With HSE06 on r2SCAN geometries, we obtain for substitutional B on the C site at the Si-core 90° Shockley partial in cubic SiC (No. 216) (Burgers vector 1/6⟨112⟩, line along ⟨110⟩, glide plane (111), core structure: glide set, with the double-period reconstruction, one defect per 12.3 Å of line) (remark: the same calculation in r2SCAN missed its lab check in Si) a defect–dislocation interaction energy, attraction counted as positive, Fermi energy 0.64 eV above the valence band edge of 2.70 eV and a defect–dislocation interaction energy, attraction counted as positive, Fermi energy 2.23 eV above the valence band edge of 1.05 eV. With HSE06 on r2SCAN geometries, we obtain for interstitial Ag at the Frank partial of interstitial type in Si (Fd-3m) (Burgers vector 1/3⟨111⟩, line along ⟨110⟩, fault plane (111), core structure: 5/7 ring, with every atom fourfold, one defect per 15.4 Å of line) (remark: the same calculation in r2SCAN missed its lab check) a dislocation binding energy of the defect with charge +1, positive if attractive of 0.94 eV. With r2SCAN, we obtain for interstitial H at the threading mixed (a+c) dislocation in hexagonal AlN (No. 186) (Burgers vector b = 1/3⟨11-23⟩, ξ ∥ [0001], glide plane (1-100), most stable core structure found, defect spacing of 10.0 Å along the dislocation line) (remark: this method missed its lab check in Si; may not be converged with the cell's size) a defect–dislocation interaction energy, attraction counted as positive, Fermi energy 0.9 eV above the valence band edge of 2.26 eV and a defect–dislocation interaction energy, attraction counted as positive, Fermi energy 3.58 eV above the valence band edge of 2.23 eV. Calculations on V on Nb's site at the 1/2⟨111⟩ edge dislocation in Nb (Im-3m) (Burgers vector 1/2⟨111⟩, line along ⟨112⟩, glide plane (110), one defect per 8.0 Å of line) with PBEsol (remark: the same calculation in r2SCAN missed its lab check in other metals) yield a segregation energy to the dislocation, sign chosen so that positive means attraction of 0.48 eV. Calculations on interstitial S at the 1/2⟨110⟩ edge dislocation in Al (Fm-3m) (Burgers vector 1/2⟨110⟩, line along ⟨112⟩, glide plane (111), one defect per 9.8 Å of line) with PBEsol (remark: the same calculation in r2SCAN missed its lab check) yield a segregation energy to the dislocation, sign chosen so that positive means attraction of 1.78 eV. With HSE06 on r2SCAN geometries, we obtain for Ga on P's site at the B core of the 30° Shockley partial in BP (F-43m) (Burgers vector 1/6⟨112⟩, line along ⟨110⟩, glide plane (111), core structure: glide set, with its core atoms paired along the line, one defect per 12.8 Å of line) (remark: the same calculation in r2SCAN missed its lab check in Si) a defect–dislocation interaction energy, attraction counted as positive, Fermi energy 0.16 eV above the valence band edge of 1.39 eV and a defect–dislocation interaction energy, attraction counted as positive, Fermi energy 1.69 eV above the valence band edge of 0.20 eV. Calculations on Ga on In's site at the In core of the 90° Shockley partial in InP (F-43m) (Burgers vector 1/6⟨112⟩, line along ⟨110⟩, glide plane (111), core structure: glide set, with the double-period reconstruction, one defect per 16.7 Å of line) with r2SCAN (remark: this method missed its lab check in Si) yield a dislocation binding energy of the defect with charge 0, positive if attractive of 0.17 eV. Calculations on O on As's site at the As core of the Lomer edge dislocation in GaAs (F-43m) (Burgers vector 1/2⟨110⟩, line along ⟨110⟩, glide plane (001), core structure: 5/7 ring, one defect per 16.0 Å of line) with r2SCAN (remark: this method missed its lab check in Si; the clean dislocation would itself be charged; includes the potential of a charged line, which depends on the cell; the crystal between the cell's cores is strongly sheared) yield a dislocation binding energy of the defect with charge +1, positive if attractive of 1.43 eV. Calculations on Ga on Au's site at the 1/2⟨110⟩ 60° dislocation in Au (Fm-3m) (Burgers vector 1/2⟨110⟩, line along ⟨110⟩, glide plane (111), one defect per 8.7 Å of line) with r2SCAN on PBEsol geometries (remark: this method missed its lab check in other metals) yield a segregation energy to the dislocation, sign chosen so that positive means attraction of 0.16 eV. With r2SCAN, we obtain for magnesium on the zinc site at the undissociated screw dislocation in cubic ZnS (No. 216) (Burgers vector 1/2⟨110⟩, line along ⟨110⟩, core structure: shuffle set, in the middle of a six-membered ring, one defect per 15.2 Å of line) (remark: this method missed its lab check in Si) a dislocation binding energy of the defect with charge 0, positive if attractive of 0.32 eV. Calculations on Ga-site In at an a-type TED in hexagonal GaN (No. 186) (Burgers vector 1/3⟨11-20⟩, line along [0001], glide plane (1-100), core structure: 8 ring, one defect per 10.4 Å of line) with dielectric-dependent r2SCAN hybrid on r2SCAN geometries (remark: the same calculation in r2SCAN missed its lab check in Si; the clean core has a lower form, which was corrected for) yield a dislocation binding energy of the defect with charge 0, positive if attractive of 1.41 eV. Calculations on Ge on B's site at the B core of the 90° Shockley partial in BAs (F-43m) (Burgers vector 1/6⟨112⟩, line along ⟨110⟩, glide plane (111), core structure: glide set, with the double-period reconstruction, one defect per 13.5 Å of line) with r2SCAN (remark: this method missed its lab check in Si; includes the potential of a charged line, which depends on the cell) yield a defect–dislocation interaction energy, attraction counted as positive, Fermi energy 0.11 eV above the valence band edge of 1.56 eV and a defect–dislocation interaction energy, attraction counted as positive, Fermi energy 0.54 eV above the valence band edge of 1.56 eV. With r2SCAN, we obtain for Cu_i at the Ga-terminated core of the 30° Shockley partial in cubic GaSb (No. 216) (Burgers vector 1/6⟨112⟩, line along ⟨110⟩, glide plane (111), core structure: glide set, with its core atoms paired along the line, one defect per 17.3 Å of line) (remark: this method missed its lab check in Si; includes the potential of a charged line, which depends on the cell) a defect–dislocation interaction energy, attraction counted as positive, Fermi energy 0.09 eV above the valence band edge of 0.49 eV and a defect–dislocation interaction energy, attraction counted as positive, Fermi energy 0.36 eV above the valence band edge of 0.49 eV. Calculations on Cu interstitial at an a-type TED in hexagonal ZnO (No. 186) (Burgers vector 1/3⟨11-20⟩, line along [0001], glide plane (1-100), core structure: 8 ring, one defect per 10.4 Å of line) with r2SCAN (remark: this method missed its lab check in Si) yield a defect–dislocation interaction energy, attraction counted as positive, Fermi energy 0.18 eV above the valence band edge of 1.74 eV and a defect–dislocation interaction energy, attraction counted as positive, Fermi energy 1.19 eV above the valence band edge of 1.74 eV. Calculations on Cu_Ga substitutional defect at a 30° Shockley partial with Ga core in cubic GaP (No. 216) (Burgers vector 1/6⟨112⟩, line along ⟨110⟩, glide plane (111), core structure: glide set, with its core atoms paired along the line, one defect per 15.4 Å of line) with dielectric-dependent r2SCAN hybrid on r2SCAN geometries (remark: the same calculation in r2SCAN missed its lab check in Si) yield a binding energy to the dislocation (positive = attractive) for a mid-gap Fermi level, charge state 0 at the core and -2 in the bulk of 0.81 eV. With HSE06 on r2SCAN geometries, we obtain for substitutional N on the Se site at the Zn-core 30° Shockley partial in cubic ZnSe (No. 216) (Burgers vector 1/6⟨112⟩, line along ⟨110⟩, glide plane (111), core structure: glide set, unreconstructed, one defect per 16.0 Å of line) (remark: the same calculation in r2SCAN missed its lab check in Si; includes the potential of a charged line, which depends on the cell) a defect–dislocation interaction energy, attraction counted as positive, Fermi energy 0.62 eV above the valence band edge of 0.85 eV and a defect–dislocation interaction energy, attraction counted as positive, Fermi energy 2 eV above the valence band edge of 0.85 eV.